Computed values

[HSE06] triclinic Br8H2MoTl (P-1, #2): calculated band gap Eg = 0.57 eV
[r2SCAN] trigonal Ba2CaO3 (P-3m1, #164): valence-band hole effective mass within the ab plane = 3.4 m0, hole mass parallel to the c-axis = 1.7 m0
[r2SCAN] UPb3 (Pm-3m): absorptive part of the interband relative permittivity at 0.5 eV = 114, absorptive part of the interband relative permittivity at 0.75 eV = 65, absorptive part of the interband relative permittivity at 1 eV = 52, absorptive part of the interband relative permittivity at 1.25 eV = 36, absorptive part of the interband relative permittivity at 1.5 eV = 33, absorptive part of the interband relative permittivity at 2 eV = 23
[r2SCAN] Dy2W3O12 (C2/c): K/μ = 2.04, vl = 4.18 km s⁻¹, transverse wave speed cT = 2.28 km s⁻¹, vm = 2.54 km s⁻¹, ΘD = 318 K, minimum lattice thermal conductivity = 0.86 W/(m·K)
[r2SCAN] triclinic F6PuRu (P-1, #2): hole effective mass along [11−1] = 16 m0
[r²SCAN+rVV10] AgCrO4 (C2/m): total magnetic moment per atom = 0.00 μ_B/atom
[r2SCAN] orthorhombic Ir3Sn5Sr2 (Ibam, #72): ΔHf = -0.52 eV/atom
[r2SCAN] monoclinic Hf2Pd4Sb4Ti (Pm, #6): mean Bader basin volume V_Bader of Hf = 15.1 Å3, mean Bader basin volume V_Bader of Ti = 11.7 Å3, mean Bader basin volume V_Bader of Pd = 19.6 Å3, mean Bader basin volume V_Bader of Sb = 25.5 Å3
[r²SCAN+U] triclinic FeGaO3 (gallium iron oxide) (P1, #1): me* = 27.00 m0
[r²SCAN+U+rVV10] monoclinic F6Fe (C2/c, #15): number of electrons in occupied 3d states per Fe atom = 5.5, iron 3d band centre (filled states only, valence band top at zero) = -5.67 eV, number of electrons in occupied 2p states per F atom = 5.3, fluorine 2p band centre (filled states only, valence band top at zero) = -2.62 eV
[r2SCAN] tetragonal Hf2MgPd3 (P4/mmm, #123): ΔHf = -0.66 eV/atom
[r²SCAN+rVV10] monoclinic BiNp2S6Tl3 (C2/m, #12): number of electrons in occupied 6s states per Tl atom = 1.9, thallium 6s band centre (filled states only, valence band top at zero) = -5.28 eV, number of electrons in occupied 6p states per Tl atom = 0.9, number of electrons in occupied 6s states per Bi atom = 2.0, bismuth 6s band centre (filled states only, valence band top at zero) = -11.02 eV, number of electrons in occupied 6p states per Bi atom = 2.1
[r2SCAN] Mg5Al (P1): stiffness matrix element C24 = -4.9 GPa, stiffness matrix element C25 = 0.0 GPa, stiffness matrix element C26 = 0.1 GPa, stiffness matrix element C34 = 3.0 GPa, stiffness matrix element C35 = -0.5 GPa, stiffness matrix element C36 = -0.2 GPa
[r2SCAN] PtAuGa (Imm2): D(EF) = 0.34 per eV per atom
[r2SCAN] monoclinic HNa2PZn (P2_1/m, #11): average volume per atom = 16.9 Å^3/atom
[HSE06] monoclinic NaNi3O6 (C2/m, #12): calculated smallest direct gap = 2.42 eV